{"formula": "hexagonal GaN", "case": "complex formed by an In dopant on a Ga site and a Cd dopant on a Ga site (In_Ga–Cd_Ga), charge 0, spin 1/2, about Cs symmetry, nucleus: Ga with 4 N at 1.89 to 1.95 Å, 3.91 Å from the atom with the most spin, mean of 2 alike", "xc": "HSE06 hybrid DFT", "remark": "the isotropic part lacks core polarization", "principal value of A(⁶⁹Ga) closest to zero [MHz]": -24.8, "⁶⁹Ga principal hyperfine coupling constant (second largest in magnitude) [MHz]": -25.4, "principal value of A(⁶⁹Ga) with the greatest magnitude [MHz]": -26.4}
{"formula": "beta-Ga2O3", "case": "complex formed by interstitial H and a Ti dopant on a Ga site (H_i–Ti_Ga), charge +1, spin 1/2, on the Ga site with 6 O at a mean 2.00 Å, about C1 symmetry, nucleus: Ga with 6 O at 1.93 to 2.09 Å, 3.04 Å from the atom with the most spin", "xc": "HSE06 hybrid DFT", "remark": "the isotropic part lacks core polarization", "principal value of A(⁶⁹Ga) closest to zero [MHz]": 124, "⁶⁹Ga principal hyperfine coupling constant (second largest in magnitude) [MHz]": 125, "principal value of A(⁶⁹Ga) with the greatest magnitude [MHz]": 129}